First-principles data

Within PBE, triclinic TiHf<sub>2</sub>GeO<sub>8</sub> [P1, triclinic] is found to have a ΔH<sub>f</sub> of -2.92 eV/atom.
trigonal CoSO [P3m1, trigonal] was studied in LDA (remark: doubtful: it includes the strain energy of another functional's geometry), where its ΔH<sub>f</sub> equals -0.72 eV/atom.
Within PBE, cubic nickel zinc antimonide (NiZnSb) [F-43m, cubic] (remark: doubtful: it includes the strain energy of another functional's geometry) is found to have a ΔH<sub>f</sub> of -0.08 eV/atom.
Mg2ZnCd3O6 [Cm] was studied in SevenNet-l3i5 (machine-learned potential), where its ΔH<sub>f</sub> equals -1.57 eV/atom.
tetragonal TiCsICl<sub>2</sub> [P4/mmm, tetragonal] was studied in SevenNet-l3i5 (machine-learned potential), where its ΔH<sub>f</sub> equals -1.41 eV/atom.
Within PBEsol, trigonal CuLiClBr [P3m1, trigonal] is found to have a ΔH<sub>f</sub> of -1.03 eV/atom.
Within AM05, monoclinic tin silicide (SnSi<sub>4</sub>) [C2, monoclinic] (remark: doubtful: it includes the strain energy of another functional's geometry) is found to have a ΔH<sub>f</sub> of 0.07 eV/atom.
Within PBEsol, monoclinic SnGeS<sub>3</sub>Se [C2/m, monoclinic] is found to have a ΔH<sub>f</sub> of -0.31 eV/atom.
Within MACE-MPA-0 (machine-learned potential), cubic beryllium cobalt silicide (BeCo<sub>2</sub>Si) [Fm-3m, cubic] is found to have a ΔH<sub>f</sub> of -0.60 eV/atom.
Within AM05, orthorhombic Ag-In compound Ag<sub>3</sub>In<sub>4</sub> [Amm2, orthorhombic] (remark: doubtful: it includes the strain energy of another functional's geometry) is found to have a ΔH<sub>f</sub> of -0.01 eV/atom.
Within vdW-DF, rhombohedral GeBiSbTe₄ [#160] (remark: doubtful: it includes the strain energy of another functional's geometry) is found to have a ΔH<sub>f</sub> of -0.11 eV/atom.
A sheet of Tl5InI6 was studied in PET-OMAD-S (machine-learned potential), where its ΔH<sub>f</sub> equals -0.63 eV/atom.
Hf7ZrC8 [P4/mmm] was studied in LDA (remark: doubtful: it includes the strain energy of another functional's geometry), where its ΔH<sub>f</sub> equals -1.06 eV/atom.
Within PBE, Ga3AsSb2 [P3m1] (remark: doubtful: it includes the strain energy of another functional's geometry) is found to have a ΔH<sub>f</sub> of -0.19 eV/atom.
monoclinic hafnium zirconium titanium oxide (HfZrTi<sub>2</sub>O<sub>8</sub>) [P2, monoclinic] was studied in MACE-MPA-0 (machine-learned potential), where its ΔH<sub>f</sub> equals -3.40 eV/atom.
Within PBEsol, monoclinic TaMoGe₂Si₂ [#12] is found to have a ΔH<sub>f</sub> of -0.38 eV/atom.
orthorhombic Th-Rh-Al-Ga compound Th<sub>3</sub>Rh<sub>3</sub>AlGa<sub>2</sub> [Amm2, orthorhombic] was studied in r2SCAN+rVV10 (remark: doubtful: it includes the strain energy of another functional's geometry), where its ΔH<sub>f</sub> equals -0.96 eV/atom.
Within PET-MAD-S 1.6 (machine-learned potential), tetragonal Li-Ag compound LiAg [I4<sub>1</sub>/amd, tetragonal] is found to have a ΔH<sub>f</sub> of -0.15 eV/atom.
Within PBE, a 2D slab of CrSiS<sub>3</sub> (remark: not the ground state) is found to have a ΔH<sub>f</sub> of -0.62 eV/atom.
monoclinic Mn-Fe-Pt-Ni compound Mn<sub>2</sub>Fe<sub>3</sub>Pt<sub>3</sub>Ni<sub>4</sub> [Pm, monoclinic] was studied in PBEsol, where its ΔH<sub>f</sub> equals -0.10 eV/atom.
Within PBEsol, Sc5AlN6 [C2/m] is found to have a ΔH<sub>f</sub> of -1.89 eV/atom.
Within MS2, Lu4AlGa3O12 [R3] (remark: doubtful: it includes the strain energy of another functional's geometry) is found to have a ΔH<sub>f</sub> of -2.97 eV/atom.
A 2D slab of rhombohedral Al<sub>2</sub>SeS [R3m, rhombohedral] (1L) was studied in PBE+D3 (remark: doubtful: it includes the strain energy of another functional's geometry), where its ΔH<sub>f</sub> equals -0.79 eV/atom.
Within r2SCAN, rhombohedral lanthanum scandium oxide (LaScO<sub>3</sub>) [R-3c, rhombohedral] is found to have a ΔH<sub>f</sub> of -3.82 eV/atom.